DFT results

Zr2S [P63/mmc], (0001) surface by r²SCAN => WF 4.84 eV
V-Cr-Fe compound V2CrFe [Fm-3m], (210) face, non-spin-polarized by PBEsol => WF 4.25 eV
Cs3Ag2 [C2/m], (11-4) surface by PBEsol => WF 2.34 eV
molybdenum technetium silicide (MoTc4Si3) [I4/mcm], (111) face by r²SCAN => WF 4.52 eV
AlB2-type ThSi2(10-10) surface by r²SCAN => WF 4.39 eV
platinum zirconium oxide (Pt2ZrO4) [I41/a], (100) face by r²SCAN => WF 6.04 eV
Ni-Zn-Al compound NiZnAl4 [P4/mmm], (111) face, non-spin-polarized by r²SCAN => WF 4.29 eV
HfZrOsPdSb2(100) surface [Pmm2] by r²SCAN => WF 4.02 eV
Li-Ni-Ga compound Li4NiGa2 [R-3m], (0001) face, non-spin-polarized by r²SCAN => WF 3.00 eV
yttrium cobalt carbide (YCoC2) [Amm2], (100) face, non-spin-polarized by r²SCAN => WF 2.28 eV
GeTe2 [P-3m1], (01-11) surface by PBEsol => WF 4.69 eV
GeNbSe [P4/nmm], (001) surface by r²SCAN => WF 4.63 eV
Co7Pt6 [R-3m], (10-11) surface by r²SCAN => WF 4.89 eV
thallium lanthanum iodide (TlLa2I2) [R-3m], (0001) face by r²SCAN => WF 4.05 eV
Ag-Cd-In compound Ag3CdIn4 [I4/mmm], (112) face by r²SCAN+rVV10 => WF 4.25 eV
W-Tc compound W3Tc [Fm-3m], (331) face by r²SCAN => WF 4.55 eV
Sc2Hf3BP3 [P63/mcm], (10-12) surface by PBEsol => WF 3.60 eV
chromium boride (CrB2) [R-3m], (01-12) face, non-spin-polarized by PBEsol => WF 4.31 eV [measured: CrB2 (P6/mmm): work function = 3.18 eV (extrapolated to 0 K from linear high-temperature dependence)]
Sc-Pt-Al compound ScPtAl [Pnma], (101) face by r²SCAN => WF 3.65 eV
Zr-Pd-Be compound ZrPd2Be3 [P6/mmm], (30-31) face by r²SCAN+rVV10 => WF 4.08 eV
ThOBr [P4/nmm], (001) surface by r²SCAN+rVV10 => WF 2.53 eV
Ti6SiN4(130) surface [Cmcm] by r²SCAN => WF 3.51 eV
W3B2C2(10-10) surface [P63/mmc] by r²SCAN => WF 4.81 eV
tungsten nitride (W3N) [R-3c], (11-20) face by r²SCAN => WF 4.76 eV
Fe-Ga-Al compound Fe4GaAl3 [Pmmm], (112) face by r²SCAN => WF 4.72 eV
rhenium technetium boride (ReTcB4) [Pmma], (102) face by r²SCAN => WF 4.85 eV
Ta-Pt compound TaPt2 [Immm], (031) face by r²SCAN => WF 4.99 eV
yttrium carbide (Y3C) [Immm], (011) face by r²SCAN+rVV10 => WF 3.12 eV
Pt-Ag-Cd compound Pt2AgCd [I4/mmm], (112) face by r²SCAN => WF 4.79 eV
lithium gold antimonide (LiAuSb) [F-43m], (310) face by r²SCAN => WF 4.36 eV
V-W compound VW [Cmmm], (151) face by PBEsol => WF 4.56 eV
hafnium zirconium nitride (HfZrN2) [R-3m], (10-14) face by r²SCAN => WF 2.10 eV